Calculated properties

## R-3m SrSn2As2(0001) on I41/a CaZnF4(112)
r2SCAN+rVV10 results
remark: this method failed a lab check: work of separation
work of separation (WoS): 0.298 J/m²

## WN (10-10) on a tetragonal ZrO2 (100) substrate, coincidence cell 4
r2SCAN+rVV10 results
remark: this method failed a lab check: work of separation
work of separation (WoS): 1.24 J/m²

## In (110) contact on SrN2O6 (100)
r2SCAN+rVV10 with HSE06 band edges results
remark: this method failed a lab check: a barrier's change between two metals on one substrate
Schottky barrier to the conduction band: 0.665 eV
Schottky barrier to the valence band: 5.12 eV

## In (110) on a BeSe (110) substrate, coincidence cell 2
r2SCAN+rVV10 results
shortest film–substrate distance: 2.61 angstrom
interfacial dipole: -0.554 eV

## FePt (001) contact on MgAl2O4 (110)
r2SCAN+rVV10 with HSE06 band edges results
remark: this method failed a lab check: a barrier's change between two metals on one substrate
Schottky barrier to the conduction band: 2.69 eV
Schottky barrier to the valence band: 4.58 eV

## Fm-3m LiCl(100) on P2/c Lu2WO6(101)
r2SCAN+rVV10 with HSE06 band edges results
barrier height for holes going from LiCl to Lu2WO6: 0.116 eV
barrier height for electrons going from Lu2WO6 to LiCl: 3.27 eV

## SnS (100) on a BP (110) substrate
r2SCAN+rVV10 results
work of separation (WoS): 1.11 J/m²
shortest film–substrate distance: 1.92 angstrom
interfacial dipole: -1.57 eV

## CaSnO3/PbTiO3 on K0.5Ag0.5NbO3(001)
a dielectric-dependent hybrid + spin-orbit coupling results
barrier height for holes going from CaSnO3 to PbTiO3: -1.86 eV
calculated bandgap of CaSnO3: 4.95 eV
calculated bandgap of PbTiO3: 2.42 eV

## Y2Ti2Cu2O [I4/mmm]
r2SCAN meta-GGA results
bulk modulus B: 110 GPa

## HfWB3 [Cmcm]
r2SCAN meta-GGA results
V/N: 10 Å3/atom

## CuAu3 (100) contact on LiF (100)
r2SCAN+rVV10 with HSE06 band edges results
remark: this method failed a lab check: a barrier's change between two metals on one substrate
Schottky barrier to the conduction band: 6.31 eV
Schottky barrier to the valence band: 5.54 eV

## Fe3Si [Fm-3m]
r2SCAN meta-GGA results
bulk modulus B: 176 GPa

## Au (111) contact on Cs2ZrCl6 (111)
r2SCAN+rVV10 with HSE06 band edges results
remark: this method failed a lab check: a barrier's change between two metals on one substrate
Schottky barrier to the conduction band: 1.70 eV
Schottky barrier to the valence band: 3.22 eV

## LaZn5 (0001) on an Ar (111) substrate
r2SCAN+rVV10 results
shortest film–substrate distance: 3.35 angstrom
interfacial dipole: 0.495 eV

## AgTaO3/NaSbO3 interface on a (001) CaTiO3 substrate
a dielectric-dependent hybrid + spin-orbit coupling results
remark: this method failed a lab check: barrier for electrons
barrier height for electrons going from AgTaO3 to NaSbO3: -0.866 eV

## ScS (100) on a GaSb (110) substrate
r2SCAN+rVV10 results
remark: this method failed a lab check: work of separation
work of separation (WoS): 0.739 J/m²